First-principles data

1. TlHoW2O8 [C2/c]: r2SCAN (remark: 4f moments left out) total magnetic moment per atom 0.00 μB/atom
2. K2TiO2(O2) [C2/c]: HSE06 total magnetic moment per atom 0.00 μB/atom
3. Ba2NF [R-3m]: r2SCAN+rVV10 total magnetic moment per atom 0.00 μB/atom
4. Y2Cu2O5 [Pna2_1]: HSE06 (remark: the magnetic order is undecided) total magnetic moment per atom 0.00 μB/atom
5. ordered Cd0.8Zn0.2Te [R3m]: HSE06+D3 total magnetic moment per atom 0.00 μB/atom
6. Nb3S4 [P63/m]: B3LYP total magnetic moment per atom 0.00 μB/atom
7. LuIrIn [P-62m]: r2SCAN total magnetic moment per atom 0.00 μB/atom
8. CsAg2PaTe4 [C2/m]: r2SCAN total magnetic moment per atom 0.00 μB/atom
9. Sr3BN3 [P4/mmm]: r2SCAN+rVV10 total magnetic moment per atom 0.00 μB/atom
10. ZnGaPS [Pmn2_1]: HSE06 total magnetic moment per atom 0.00 μB/atom
11. ordered CuMn2Te0.5Se3S0.5 [R-3m]: r2SCAN total magnetic moment per atom 1.00 μB/atom
12. Ni2Mn2Th5N9 [Immm]: r2SCAN+rVV10 total magnetic moment per atom 0.00 μB/atom
13. IrBiSb [P2_1/c]: r2SCAN+rVV10 total magnetic moment per atom 0.00 μB/atom
14. La3Sc5O12 [Pm]: HSE06 total magnetic moment per atom 0.00 μB/atom
15. Lu11CuTa4O28 [P1]: r2SCANh total magnetic moment per atom 0.00 μB/atom
16. K2MgNb2O4F6 [Fmm2]: r2SCAN+rVV10 total magnetic moment per atom 0.00 μB/atom